Calculated properties

Ga migration by the interstitial mechanism in cubic Sc2O3 (space group Ia-3) (path: the lowest for long-range travel, charge +3) was studied in r2SCAN (remark: a rival form or path lies close; not checked against measurements), where its energy barrier to migration with the cell volume changed hydrostatically by -1.5% equals 1.565 eV, its energy barrier to migration with the cell volume changed hydrostatically by +1.5% equals 1.345 eV, its minimum hopping barrier among orientations at ε = -1% under uniaxial stress σ ∥ [110] equals 1.418 eV and its minimum hopping barrier among orientations at ε = +1% under uniaxial stress σ ∥ [110] equals 1.358 eV.
Within r2SCAN, Br interstitial migration in alpha-calcium fluoride (path: the lowest for long-range travel, charge +1) (remark: not checked against measurements) is found to have an energy barrier to migration with the cell volume changed hydrostatically by -1.5% of 1.039 eV, an energy barrier to migration with the cell volume changed hydrostatically by +1.5% of 1.109 eV, a lowest migration barrier over all orientations under -2% biaxial strain in the (001) plane of 1.090 eV, a lowest migration barrier over all orientations under +2% biaxial strain in the (001) plane of 1.170 eV, a minimum hopping barrier among orientations at ε = -1% under uniaxial stress σ ∥ [110] of 1.137 eV and a minimum hopping barrier among orientations at ε = +1% under uniaxial stress σ ∥ [110] of 1.128 eV.
Ru migration by the interstitial mechanism in zinc-blende GaP (space group F-43m) (path: the lowest for long-range travel, charge 0) was studied in r2SCAN (remark: not checked against measurements), where its energy barrier to migration with the cell volume changed hydrostatically by -1.5% equals 0.913 eV, its energy barrier to migration with the cell volume changed hydrostatically by +1.5% equals 0.777 eV, its lowest migration barrier over all orientations under -2% biaxial strain in the (001) plane equals 0.938 eV, its lowest migration barrier over all orientations under +2% biaxial strain in the (001) plane equals 0.730 eV, its minimum hopping barrier among orientations at ε = -1% under uniaxial stress σ ∥ [110] equals 0.852 eV and its minimum hopping barrier among orientations at ε = +1% under uniaxial stress σ ∥ [110] equals 0.798 eV.
Within r2SCAN, Fe interstitial migration in cubic yttrium oxide (space group #206) (path: the lowest for long-range travel, charge 0) (remark: a rival form or path lies close; the supercell may bias an open shell's anisotropy; not checked against measurements) is found to have an energy barrier to migration with the cell volume changed hydrostatically by -1.5% of 0.940 eV, an energy barrier to migration with the cell volume changed hydrostatically by +1.5% of 0.877 eV, a lowest migration barrier over all orientations under -2% biaxial strain in the (001) plane of 0.849 eV, a lowest migration barrier over all orientations under +2% biaxial strain in the (001) plane of 0.777 eV, a minimum hopping barrier among orientations at ε = -1% under uniaxial stress σ ∥ [110] of 0.871 eV and a minimum hopping barrier among orientations at ε = +1% under uniaxial stress σ ∥ [110] of 0.863 eV.
Within r2SCAN, V_O-mediated Cl_O diffusion in tetragonal germanium dioxide (path: the lowest for long-range travel, charge +1) (remark: a rival form or path lies close; not checked against measurements) is found to have an energy barrier to migration with the cell volume changed hydrostatically by -1.5% of 4.822 eV, an energy barrier to migration with the cell volume changed hydrostatically by +1.5% of 4.141 eV, a hopping barrier for (001) biaxial strain of +2% of 3.849 eV, a minimum hopping barrier among orientations at ε = -1% under uniaxial stress σ ∥ [100] of 4.531 eV and a minimum hopping barrier among orientations at ε = +1% under uniaxial stress σ ∥ [100] of 4.362 eV.
Within r2SCAN, Pd interstitial migration in HfSiO4 (hafnium silicate) (space group #141) (path: the lowest for long-range travel along one line, charge 0) (remark: not checked against measurements) is found to have an energy barrier to migration with the cell volume changed hydrostatically by -1.5% of 0.093 eV, an energy barrier to migration with the cell volume changed hydrostatically by +1.5% of 0.111 eV, a hopping barrier for (001) biaxial strain of -2% of 0.093 eV, a hopping barrier for (001) biaxial strain of +2% of 0.097 eV, a minimum hopping barrier among orientations at ε = -1% under uniaxial stress σ ∥ [100] of 0.122 eV and a minimum hopping barrier among orientations at ε = +1% under uniaxial stress σ ∥ [100] of 0.122 eV.
Within r2SCAN, Al interstitial migration in cubic boron nitride (path: the lowest for long-range travel, charge +3) (remark: not checked against measurements) is found to have an energy barrier to migration with the cell volume changed hydrostatically by -1.5% of 2.685 eV, an energy barrier to migration with the cell volume changed hydrostatically by +1.5% of 2.579 eV, a lowest migration barrier over all orientations under -2% biaxial strain in the (001) plane of 2.727 eV, a lowest migration barrier over all orientations under +2% biaxial strain in the (001) plane of 2.508 eV, a minimum hopping barrier among orientations at ε = -1% under uniaxial stress σ ∥ [110] of 2.554 eV and a minimum hopping barrier among orientations at ε = +1% under uniaxial stress σ ∥ [110] of 2.497 eV.
Nb migration by the vacancy mechanism in Au (space group Fm-3m) (path: the lowest for long-range travel, on Au's site, paired with a vacancy of Au) was studied in PBEsol (remark: this method missed its lab check), where its energy barrier to migration with the cell volume changed hydrostatically by -1.5% equals 1.785 eV, its energy barrier to migration with the cell volume changed hydrostatically by +1.5% equals 1.692 eV, its lowest migration barrier over all orientations under -2% biaxial strain in the (111) plane equals 1.792 eV, its lowest migration barrier over all orientations under +2% biaxial strain in the (111) plane equals 1.751 eV, its minimum hopping barrier among orientations at ε = -1% under uniaxial stress σ ∥ [100] equals 1.711 eV and its minimum hopping barrier among orientations at ε = +1% under uniaxial stress σ ∥ [100] equals 1.672 eV.